First-principles data

Pd3Zn2In2 [C2/m, #12] was studied in r2SCAN, where its principal component of the electric field gradient at the zinc site equals -4.24 ×10²¹ V/m², its (Vxx − Vyy)/Vzz at the Zn site equals 0.99, its abs(CQ) for Zn equals 12.5 MHz, its maximum zinc nuclear quadrupole resonance (NQR) frequency equals 3.31 MHz, its principal component of the electric field gradient at the indium site equals 9.98 ×10²¹ V/m² and its (Vxx − Vyy)/Vzz at the In site equals 0.22. Within r2SCAN, Ca11AlP9 [Iba2, #45] is found to have a principal component of the electric field gradient at the aluminum site of -0.88 ×10²¹ V/m², a (Vxx − Vyy)/Vzz at the Al site of 0.65, an abs(CQ) for Al of 3.12 MHz and a maximum aluminum nuclear quadrupole resonance (NQR) frequency of 0.875 MHz. Within r2SCAN+rVV10, C3H9AlCl2OSi [P21/c, #14] is found to have a principal component of the electric field gradient at the aluminum site of 2.22 ×10²¹ V/m², a (Vxx − Vyy)/Vzz at the Al site of 0.05, an abs(CQ) for Al of 7.86 MHz, a maximum aluminum nuclear quadrupole resonance (NQR) frequency of 2.36 MHz, a principal component of the electric field gradient at the silicon site of 8.31 ×10²¹ V/m² and a (Vxx − Vyy)/Vzz at the Si site of 0.06. Within r2SCAN, Ta3CrAl2C [Fd-3m, #227] is found to have a principal component of the electric field gradient at the carbon site of -0.44 ×10²¹ V/m² and a (Vxx − Vyy)/Vzz at the C site of 0.00. Within r2SCAN, Ti3Mn2Ga3 [P-62m] is found to have a principal component of the electric field gradient at the titanium site of 4.29 ×10²¹ V/m², a (Vxx − Vyy)/Vzz at the Ti site of 0.05, an abs(CQ) for Ti of 25.6 MHz, a maximum titanium nuclear quadrupole resonance (NQR) frequency of 5.50 MHz, a principal component of the electric field gradient at the manganese site of 1.33 ×10²¹ V/m² and a (Vxx − Vyy)/Vzz at the Mn site of 0.00. Within r2SCAN, YSc2RhIn3Ge2 [Amm2, #38] is found to have a principal component of the electric field gradient at the rhodium site of 3.02 ×10²¹ V/m², a (Vxx − Vyy)/Vzz at the Rh site of 0.42, a principal component of the electric field gradient at the germanium site of -7.89 ×10²¹ V/m², a (Vxx − Vyy)/Vzz at the Ge site of 0.29, an abs(CQ) for Ge of 37.4 MHz and a maximum germanium nuclear quadrupole resonance (NQR) frequency of 6.19 MHz. Within r2SCAN, Mo2Co3Ga [P63/mmc] is found to have a principal component of the electric field gradient at the molybdenum site of -3.43 ×10²¹ V/m², a (Vxx − Vyy)/Vzz at the Mo site of 0.00, an abs(CQ) for Mo of 1.82 MHz, a maximum molybdenum nuclear quadrupole resonance (NQR) frequency of 0.547 MHz, a principal component of the electric field gradient at the cobalt site of -2.25 ×10²¹ V/m² and a (Vxx − Vyy)/Vzz at the Co site of 0.73. Within r2SCAN+rVV10, Rb3CeAc2Se6 [C2/m] is found to have a principal component of the electric field gradient at the actinium site of 11.7 ×10²¹ V/m² and a (Vxx − Vyy)/Vzz at the Ac site of 0.01. K2NiVS4 [Fddd] was studied in r2SCAN+rVV10, where its principal component of the electric field gradient at the sulfur site equals 4.30 ×10²¹ V/m², its (Vxx − Vyy)/Vzz at the S site equals 0.51, its abs(CQ) for S equals 7.21 MHz and its maximum sulfur nuclear quadrupole resonance (NQR) frequency equals 3.75 MHz. Within r2SCAN, Ti5Ga2P2 [Cmce] is found to have a principal component of the electric field gradient at the gallium site of 9.07 ×10²¹ V/m², a (Vxx − Vyy)/Vzz at the Ga site of 0.32, an abs(CQ) for Ga of 37.5 MHz, a maximum gallium nuclear quadrupole resonance (NQR) frequency of 19.1 MHz, a principal component of the electric field gradient at the phosphorus site of 3.16 ×10²¹ V/m² and a (Vxx − Vyy)/Vzz at the P site of 0.28. Within r2SCAN+rVV10, Y8GaGe3Se4 [R-3m, #166] is found to have a principal component of the electric field gradient at the gallium site of -7.89 ×10²¹ V/m², a (Vxx − Vyy)/Vzz at the Ga site of 0.00, an abs(CQ) for Ga of 32.6 MHz, a maximum gallium nuclear quadrupole resonance (NQR) frequency of 16.3 MHz, a principal component of the electric field gradient at the germanium site of 4.28 ×10²¹ V/m² and a (Vxx − Vyy)/Vzz at the Ge site of 0.26. HfPd6Sb [P4/mmm, #123] was studied in r2SCAN, where its principal component of the electric field gradient at the hafnium site equals -10.6 ×10²¹ V/m², its (Vxx − Vyy)/Vzz at the Hf site equals 0.00, its abs(CQ) for Hf equals 860 MHz, its maximum hafnium nuclear quadrupole resonance (NQR) frequency equals 184 MHz, its principal component of the electric field gradient at the antimony site equals 3.12 ×10²¹ V/m² and its (Vxx − Vyy)/Vzz at the Sb site equals 0.00. Within r2SCAN, FeCo2InC [P4/mmm, #123] is found to have a principal component of the electric field gradient at the indium site of 0.16 ×10²¹ V/m², a (Vxx − Vyy)/Vzz at the In site of 0.00, an abs(CQ) for In of 2.90 MHz, a maximum indium nuclear quadrupole resonance (NQR) frequency of 0.484 MHz, a principal component of the electric field gradient at the carbon site of -0.34 ×10²¹ V/m² and a (Vxx − Vyy)/Vzz at the C site of 0.00. Within r2SCAN, La2CdRhO6 [P21/c, #14] is found to have a principal component of the electric field gradient at the rhodium site of -17.4 ×10²¹ V/m² and a (Vxx − Vyy)/Vzz at the Rh site of 0.14. CaSnO3 [P21/c, #14] was studied in r2SCAN, where its principal component of the electric field gradient at the calcium site equals -3.74 ×10²¹ V/m², its (Vxx − Vyy)/Vzz at the Ca site equals 0.26, its abs(CQ) for Ca equals 3.69 MHz, its maximum calcium nuclear quadrupole resonance (NQR) frequency equals 0.785 MHz, its principal component of the electric field gradient at the tin site equals -12.7 ×10²¹ V/m² and its (Vxx − Vyy)/Vzz at the Sn site equals 0.49. Within r2SCAN+rVV10, Rb2Zn3Se4 [Ibam, #72] is found to have a principal component of the electric field gradient at the rubidium site of 1.24 ×10²¹ V/m², a (Vxx − Vyy)/Vzz at the Rb site of 0.47, an abs(CQ) for Rb of 3.99 MHz, a maximum rubidium nuclear quadrupole resonance (NQR) frequency of 2.07 MHz, a principal component of the electric field gradient at the selenium site of -8.19 ×10²¹ V/m² and a (Vxx − Vyy)/Vzz at the Se site of 0.81.